Simulation summary

Mo2V (I4/mmm), neutral vacant molybdenum site (Va_Mo), 27-atom cell by r²SCAN => density of states within about 0.4 eV of the Fermi energy 0.716 states/eV per atom
cesium uranyl chloride (C2/m), neutral vacant chlorine site (VCl), 36-atom cell, from the pure elements by r²SCAN (remark: doubtful: it includes the strain energy of another functional's geometry) => formation energy E_f 2.7 eV
NbTaTi3 (C2/m) by PBEsol (remark: without LO-TO splitting) => maximum zone-center phonon frequency (no LO-TO splitting) 230 1/cm
Ca2YCu2 (P4/mbm), Mn substituting for Cu, 1 in 12 by HSE12s (remark: doubtful) => M_tot per cell 4.603 μB
InLaPdPt (P6_3mc) by PET-OMAD-S (machine-learned potential) => bulk modulus B 96 GPa
Sc6Sn2O (P-3m1) by HSE06 => density of states within about 0.4 eV of the Fermi energy 0.802 states/eV per atom
Co2Cu5 (I4/mmm), (101) surface, 10.0 Å film by r²SCAN => surface energy per unit area 2.0 J/m^2
Cd3HgS2Se2 (R3m) by PET-MAD-S 1.6+D3(BJ) (machine-learned potential) => stiffness matrix element C44 10.99 GPa, Poisson's ratio νH in the Hill approximation 0.388, speed of sound (longitudinal, polycrystalline) 3.494 km s⁻¹, polycrystalline transverse sound velocity 1.496 km s⁻¹, θD^el 168.2 K